Calculated properties

According to r2SCAN ΔSCF on r2SCAN+rVV10 geometries, a surface Ru atom (bonded to H and 9 Ru, and to C of the adsorbate; 0.1 Å above the adsorbate-free surface's top heavy atom; one of 2 alike) beside the adsorbed product of the step Ru(EtCp)2 → C14H17Ru* + H* (Ru(EtCp)2 dissociates at a C-H bond of an ethyl's CH3) on adsorbate-free Ru (0001) facet (areal coverage of 0.99 per square nanometer) (remark: its lab check passed, but had no case like this; the product may have lower forms) has a core-level Ru 3d5/2 binding energy (from the Fermi level, calibrated to one measured line) of 279.80 eV, a core-level Ru 3d5/2 binding-energy shift (relative to the substrate's own line) of -0.20 eV, an initial-state part of the Ru 3d5/2 shift (relative to the substrate's own line) of -0.18 eV and a final-state (screening) part of the Ru 3d5/2 shift (relative to the substrate's own line) of -0.02 eV.

At the r2SCAN ΔSCF on r2SCAN+rVV10 geometries level, a surface Ru atom (bonded to 6 Al and 4 Ru, and to Si and Cl of the adsorbate; 0.2 Å above the adsorbate-free surface's top heavy atom) beside reacted SiMe3Cl (split into C2H6Si (on Ru), CH3 (on Ru) and Cl (on Al and Ru)) on bare RuAl(110) (coverage 1.00 per nm²) (remark: its lab check passed, but had no case like this; its calibration, in a metal, may not carry over; other products may be lower) shows a core-level Ru 3d5/2 binding energy (from the Fermi level, calibrated to one measured line) of 278.95 eV.